Task: estimate the vdW-DF-C09 result for La3PSeS (space group C2) (remark: doubtful: it includes the strain energy of another functional's geometry).
Answer: excess enthalpy over a mechanical mixture of Immm La3PSe2 and Immm La3PS2 5.793 meV atom⁻¹